First-principles data

reaction cymene* → cyclo[C(CH(CH2)(CH3))CHCHC(CH3)CHCH]* + H* on Ru(10-15), cymene: p-cymene by harmonic transition-state theory on r2SCAN+rVV10//rev-vdW-DF2 (remark: the same calculation in rev-vdW-DF2 missed its lab check on barriers) → log10 of the forward rate constant in s⁻¹ at 200 °C 9.2, log10 of the forward rate constant in s⁻¹ at 300 °C 9.9, log10 of the forward rate constant in s⁻¹ at 400 °C 10.4, log10 of the reverse rate coefficient in s⁻¹ per surface site at 300 °C, for unit coverages of the reacting species 5.0, reactive sticking coefficient at 300 °C (log10) 0.0
reaction Mo((CH3)3CN)(N(CH3)2)2* → Mo(N(CH3)2)2* + (CH3)3CN* on Mo(110) by harmonic transition-state theory on rev-vdW-DF2 (remark: this method missed its lab check on barriers; the saddle has no imaginary mode on a rigid slab) → log10 of the forward rate constant in s⁻¹ at 200 °C 5.2, log10 of the forward rate constant in s⁻¹ at 300 °C 6.5, log10 of the forward rate constant in s⁻¹ at 400 °C 7.4, log10 of the reverse rate coefficient in s⁻¹ per surface site at 300 °C, for unit coverages of the reacting species -3.1